DFT results

gamma-Si3N4 (Fd-3m) (-0.8% biaxial strain in the (110) plane) was studied in PBEsol (remark: doubtful), where its hole effective mass mh* harmonically averaged over directions equals 0.776 mₑ.
WS2 (No. 205) (at 0.5 GPa) was studied in PET-OMat-S (machine-learned potential) (remark: doubtful: it includes the strain energy of another functional's geometry), where its ΔH relative to R3m equals 655.3 meV/atom.
HgBe2STe2 (P3m1) was studied in PET-OMat-S (machine-learned potential), where its frequency of the lowest Γ-point optical mode (negative values denote imaginary frequencies) equals 25.24 cm-1.
Within PET-OMat-S (machine-learned potential), Ni2Co2SiGe3 (No. 6) is found to have a frequency of the lowest Γ-point optical mode (negative values denote imaginary frequencies) of 105.3 cm-1.
Bi2O3 (Fd-3m) was studied in r2SCAN+D3(BJ), where its VRH Poisson's ratio equals 0.275.
hexagonal La2O3 (-3% isotropic strain within the (0001) plane) was studied in PBE, where its hole effective mass mh* harmonically averaged over directions equals 1.249 mₑ.
InScLu2N4 (No. 119) ((110) in-plane biaxial strain of -2.25%, no out-of-plane cell relaxation) was studied in MACE-MPA-0 (machine-learned potential), where its strain energy equals 20.58 meV/atom and its mean in-plane stress σ∥ (positive = tensile) equals -12.15 GPa.
Within LDA, Sn4PbSi3 (Pmm2) (on the lattice of Sn4GeSi3) is found to have a D(E) averaged from about 0.2 eV below to about 0.2 eV above EF of 0.124 states/eV per atom.
Within MACE-MPA-0 (machine-learned potential), SnGeO4 (No. 44) is found to have a formation energy per atom of -1.76 eV/atom.
InAlSb2 (R3m) was studied in PBE, where its electron band mass equals 0.04 mₑ.
Fe2SeTe (No. 164) was studied in PET-OMat-S (machine-learned potential), where its polycrystalline shear modulus in the Voigt-Reuss-Hill approximation equals 29.02 GPa, its E_Hill equals 78.11 GPa, its second-order elastic constant C11 equals 132.3 GPa, its second-order elastic constant C12 equals 63.30 GPa, its second-order elastic constant C13 equals 63.68 GPa and its second-order elastic constant C33 equals 114.9 GPa.
InBPSb (R3m) was studied in PBEsol, where its formation energy per atom equals 0.13 eV/atom.